Computed values

1. single Cu adatom on a free-standing pristine 1H-MoTe2 monolayer: HSE06+rVV10 on r²SCAN+rVV10 geometries (remark: not checked against measurements; a trap on the path costs more to leave) permeation barrier across the sheet, referenced to the landing site 0.51 eV
2. one Nb atom on free-standing graphene with a divacancy whose 4 rim atoms are each terminated by one H: RPBE on r²SCAN+rVV10 geometries (remark: not checked against measurements; a trap on the path costs more to leave; leaving the opening costs more) permeation barrier across the sheet, referenced to the landing site 1.03 eV
3. isolated Mn atom on defective free-standing ML 1H-WSe2 (one V_Se, upper Se sublayer): RPBE on r²SCAN+rVV10 geometries (remark: not checked against measurements; assumes that the spin changes freely) penetration barrier from above, relative to the landing site 3.20 eV, Eb(bottom→top) through the sheet, referenced to the landing site 0.81 eV
4. single Mo adatom on free-standing monolayer h-BN with one B monovacancy under 2% biaxial tensile strain: rev-vdW-DF2 on r²SCAN+rVV10 geometries (remark: not checked against measurements; leaving the opening costs more) permeation barrier across the sheet, referenced to the landing site 1.68 eV
5. lone indium adatom on suspended monolayer 1H-WSe2 with a tungsten monovacancy: r²SCAN+rVV10 (remark: not checked against measurements; a trap on the path costs more to leave; from below, a trap on the path costs more to leave; leaving the opening costs more) penetration barrier from above, relative to the landing site 0.19 eV, Eb(bottom→top) through the sheet, referenced to the landing site 0.19 eV
6. Hf adatom on freestanding h-BN (monolayer) with a four-atom pore, made by removing one N and its three neighbours, with each of the 6 rim atoms capped by a single H: r²SCAN+rVV10 (remark: not checked against measurements; a trap on the path costs more to leave) permeation barrier across the sheet, referenced to the landing site 1.09 eV
7. one iridium atom on a free-standing, defect-free hexagonal BN monolayer: rev-vdW-DF2 on r²SCAN+rVV10 geometries (remark: not checked against measurements; assumes that the spin changes freely) permeation barrier across the sheet, referenced to the landing site 5.20 eV
8. single Y atom on freestanding 1T-SnS2 monolayer with one S vacancy in the top S layer: rev-vdW-DF2 on r²SCAN+rVV10 geometries (remark: not checked against measurements; a trap on the path costs more to leave; from below, a trap on the path costs more to leave) penetration barrier from above, relative to the landing site 0.53 eV, Eb(bottom→top) through the sheet, referenced to the landing site 1.19 eV